AgAu2F8 [P21/c]; r2SCAN; 4d orbital population per Ag atom (occupied states): 9.3; mean energy of the filled silver 4d states measured from the valence band edge: -2.25 eV; 5d orbital population per Au atom (occupied states): 8.6; mean energy of the filled gold 5d states measured from the valence band edge: -2.95 eV; 2p orbital population per F atom (occupied states): 5.6; mean energy of the filled fluorine 2p states measured from the valence band edge: -3.26 eV
Y2NiIr4Ge3 [P-4m2]; r2SCAN; 4d orbital population per Y atom (occupied states): 2.0; centroid of the occupied Y 4d PDOS (E_F = 0): -2.91 eV; 3d orbital population per Ni atom (occupied states): 8.8; centroid of the occupied Ni 3d PDOS (E_F = 0): -1.90 eV; 5d orbital population per Ir atom (occupied states): 8.1; centroid of the occupied Ir 5d PDOS (E_F = 0): -3.16 eV
orthorhombic Pb8O3(B2O5)(BO3)2 [Aea2, no. 41]; r2SCAN; 2p orbital population per O atom (occupied states): 4.9; mean energy of the filled oxygen 2p states measured from the valence band edge: -2.92 eV
monoclinic CsUO3F [P2_1/m, no. 11]; r2SCAN; 2p orbital population per O atom (occupied states): 4.5; mean energy of the filled oxygen 2p states measured from the valence band edge: -2.28 eV; 2p orbital population per F atom (occupied states): 5.6; mean energy of the filled fluorine 2p states measured from the valence band edge: -3.11 eV
La2Au4ZnSi3 [P-4m2]; r2SCAN; 3d orbital population per Zn atom (occupied states): 10; centroid of the occupied Zn 3d PDOS (E_F = 0): -7.61 eV; 3p orbital population per Si atom (occupied states): 3.1; centroid of the occupied Si 3p PDOS (E_F = 0): -3.51 eV
monoclinic ZnGa4Sn [C2/m, no. 12]; r2SCAN; 5s orbital population per Sn atom (occupied states): 1.5; centroid of the occupied Sn 5s PDOS (E_F = 0): -6.37 eV; 5p orbital population per Sn atom (occupied states): 2.2; centroid of the occupied Sn 5p PDOS (E_F = 0): -3.34 eV
trigonal TlBaVF6 [P3m1, no. 156]; r2SCAN+U; 3d orbital population per V atom (occupied states): 2.9; mean energy of the filled vanadium 3d states measured from the valence band edge: -2.35 eV; 2p orbital population per F atom (occupied states): 5.7; mean energy of the filled fluorine 2p states measured from the valence band edge: -4.53 eV
cubic Bi3Pt3O11 [Pn-3, no. 201]; r2SCAN; 2p orbital population per O atom (occupied states): 4.9; centroid of the occupied O 2p PDOS (E_F = 0): -4.13 eV
tetragonal Y8SnBi5 [I-4, no. 82]; r2SCAN+rVV10; 4d orbital population per Y atom (occupied states): 2.1; centroid of the occupied Y 4d PDOS (E_F = 0): -2.21 eV; 5s orbital population per Sn atom (occupied states): 1.3; centroid of the occupied Sn 5s PDOS (E_F = 0): -7.69 eV; 5p orbital population per Sn atom (occupied states): 3.2; centroid of the occupied Sn 5p PDOS (E_F = 0): -2.14 eV
Sc8NiGa2 [C2/m]; r2SCAN; 4p orbital population per Ga atom (occupied states): 2.9; centroid of the occupied Ga 4p PDOS (E_F = 0): -2.01 eV
orthorhombic Tb3GaO6 [Cmc2_1, no. 36]; r2SCAN; 2p orbital population per O atom (occupied states): 4.9; mean energy of the filled oxygen 2p states measured from the valence band edge: -1.73 eV
cubic NbNiIn [F-43m, no. 216]; r2SCAN; 4d orbital population per Nb atom (occupied states): 4.2; mean energy of the filled niobium 4d states measured from the valence band edge: -2.09 eV; 3d orbital population per Ni atom (occupied states): 8.7; mean energy of the filled nickel 3d states measured from the valence band edge: -2.47 eV; 5s orbital population per In atom (occupied states): 1.1; mean energy of the filled indium 5s states measured from the valence band edge: -6.21 eV
triclinic C17H15NNiO5S [P-1, no. 2]; r2SCAN+rVV10; 2p orbital population per N atom (occupied states): 2.9; mean energy of the filled nitrogen 2p states measured from the valence band edge: -5.18 eV; 1s orbital population per H atom (occupied states): 0.7; mean energy of the filled hydrogen 1s states measured from the valence band edge: -6.02 eV; 3d orbital population per Ni atom (occupied states): 8.3; mean energy of the filled nickel 3d states measured from the valence band edge: -1.82 eV
trirutile magnesium bismuthate; r2SCAN; 6s orbital population per Bi atom (occupied states): 1.0; mean energy of the filled bismuth 6s states measured from the valence band edge: -8.94 eV; 6p orbital population per Bi atom (occupied states): 1.1; mean energy of the filled bismuth 6p states measured from the valence band edge: -4.09 eV; 2p orbital population per O atom (occupied states): 5.0; mean energy of the filled oxygen 2p states measured from the valence band edge: -2.18 eV
monoclinic RaYb2F8 [C2/m, no. 12]; r2SCAN; 5d orbital population per Yb atom (occupied states): 0.9; mean energy of the filled ytterbium 5d states measured from the valence band edge: -3.73 eV; 4f orbital population per Yb atom (occupied states): 13; mean energy of the filled ytterbium 4f states measured from the valence band edge: -1.07 eV; 2p orbital population per F atom (occupied states): 5.6; mean energy of the filled fluorine 2p states measured from the valence band edge: -2.85 eV
HgAsP [Cm]; r2SCAN+rVV10; 5d orbital population per Hg atom (occupied states): 9.9; centroid of the occupied Hg 5d PDOS (E_F = 0): -7.55 eV; 4s orbital population per As atom (occupied states): 1.8; centroid of the occupied As 4s PDOS (E_F = 0): -11.13 eV; 4p orbital population per As atom (occupied states): 3.5; centroid of the occupied As 4p PDOS (E_F = 0): -3.99 eV
triclinic C34H32Cl4CuN6O2 [P-1, no. 2]; r2SCAN+rVV10; 2p orbital population per N atom (occupied states): 3.0; mean energy of the filled nitrogen 2p states measured from the valence band edge: -5.42 eV; 1s orbital population per H atom (occupied states): 0.7; mean energy of the filled hydrogen 1s states measured from the valence band edge: -5.93 eV; 3d orbital population per Cu atom (occupied states): 9.3; mean energy of the filled copper 3d states measured from the valence band edge: -2.39 eV
monoclinic C14H19NO [C2, no. 5]; r2SCAN+rVV10; 2p orbital population per N atom (occupied states): 4.2; mean energy of the filled nitrogen 2p states measured from the valence band edge: -5.02 eV
C13H11Cl2NO2S [P-1]; r2SCAN+rVV10; 2p orbital population per C atom (occupied states): 2.8; mean energy of the filled carbon 2p states measured from the valence band edge: -4.65 eV; 1s orbital population per H atom (occupied states): 0.7; mean energy of the filled hydrogen 1s states measured from the valence band edge: -5.51 eV; 2p orbital population per O atom (occupied states): 4.8; mean energy of the filled oxygen 2p states measured from the valence band edge: -3.63 eV
tetragonal HfZr2Ge2 [P4/mbm, no. 127]; r2SCAN; 5d orbital population per Hf atom (occupied states): 3.0; centroid of the occupied Hf 5d PDOS (E_F = 0): -1.55 eV; 4d orbital population per Zr atom (occupied states): 3.1; centroid of the occupied Zr 4d PDOS (E_F = 0): -1.91 eV; 4s orbital population per Ge atom (occupied states): 1.3; centroid of the occupied Ge 4s PDOS (E_F = 0): -9.07 eV
triclinic C17H16OS [P-1, no. 2]; r2SCAN+rVV10; 3p orbital population per S atom (occupied states): 4.1; mean energy of the filled sulfur 3p states measured from the valence band edge: -2.05 eV
HfTi3Ru4 [Pmmm]; r2SCAN; 5d orbital population per Hf atom (occupied states): 3.0; centroid of the occupied Hf 5d PDOS (E_F = 0): -3.21 eV; 3d orbital population per Ti atom (occupied states): 2.7; centroid of the occupied Ti 3d PDOS (E_F = 0): -2.70 eV; 4d orbital population per Ru atom (occupied states): 7.4; centroid of the occupied Ru 4d PDOS (E_F = 0): -2.99 eV
triclinic MnAsO2 [P-1, no. 2]; r2SCAN+U; 3d orbital population per Mn atom (occupied states): 5.0; centroid of the occupied Mn 3d PDOS (E_F = 0): -4.88 eV; 4s orbital population per As atom (occupied states): 1.8; centroid of the occupied As 4s PDOS (E_F = 0): -10.04 eV; 4p orbital population per As atom (occupied states): 2.4; centroid of the occupied As 4p PDOS (E_F = 0): -3.99 eV
triclinic BaY3F11 [P-1, no. 2]; r2SCAN; 5p orbital population per Ba atom (occupied states): 5.9; mean energy of the filled barium 5p states measured from the valence band edge: -8.32 eV; 4d orbital population per Y atom (occupied states): 0.9; mean energy of the filled yttrium 4d states measured from the valence band edge: -2.45 eV; 2p orbital population per F atom (occupied states): 5.6; mean energy of the filled fluorine 2p states measured from the valence band edge: -1.59 eV
LuCu6O8Br [Fm-3m]; r2SCAN; 5d orbital population per Lu atom (occupied states): 1.1; centroid of the occupied Lu 5d PDOS (E_F = 0): -4.73 eV; 4f orbital population per Lu atom (occupied states): 14; centroid of the occupied Lu 4f PDOS (E_F = 0): -2.51 eV; 3d orbital population per Cu atom (occupied states): 9.2; centroid of the occupied Cu 3d PDOS (E_F = 0): -3.00 eV
tetragonal Rb4NpO5 [I4, no. 79]; r2SCAN+U; 2p orbital population per O atom (occupied states): 4.8; mean energy of the filled oxygen 2p states measured from the valence band edge: -1.60 eV
monoclinic TlOsOBr4 [C2/m, no. 12]; r2SCAN+rVV10; 2p orbital population per O atom (occupied states): 4.7; centroid of the occupied O 2p PDOS (E_F = 0): -5.63 eV; 4p orbital population per Br atom (occupied states): 5.2; centroid of the occupied Br 4p PDOS (E_F = 0): -2.66 eV
YSc3Ga2 [Immm]; r2SCAN; 4p orbital population per Ga atom (occupied states): 2.8; centroid of the occupied Ga 4p PDOS (E_F = 0): -1.77 eV
hexagonal Ni3Cu [P-6m2, no. 187]; r2SCAN; 3d orbital population per Ni atom (occupied states): 8.8; centroid of the occupied Ni 3d PDOS (E_F = 0): -2.23 eV; 3d orbital population per Cu atom (occupied states): 9.8; centroid of the occupied Cu 3d PDOS (E_F = 0): -2.93 eV
rhombohedral La8As3PSe4 [R-3m, no. 166]; r2SCAN+rVV10; 5d orbital population per La atom (occupied states): 2.0; 4f orbital population per La atom (occupied states): 0.2; centroid of the occupied La 4f PDOS (E_F = 0): -2.36 eV; 4s orbital population per As atom (occupied states): 1.4; centroid of the occupied As 4s PDOS (E_F = 0): -10.56 eV; 4p orbital population per As atom (occupied states): 3.7
tetragonal CaMg4In5 [P4/mmm, no. 123]; r2SCAN; 5s orbital population per In atom (occupied states): 1.5; centroid of the occupied In 5s PDOS (E_F = 0): -5.35 eV; 5p orbital population per In atom (occupied states): 2.7; centroid of the occupied In 5p PDOS (E_F = 0): -2.72 eV
tetragonal VRh3Ga2 [P4/mmm, no. 123]; r2SCAN; 4p orbital population per Ga atom (occupied states): 2.1; centroid of the occupied Ga 4p PDOS (E_F = 0): -4.64 eV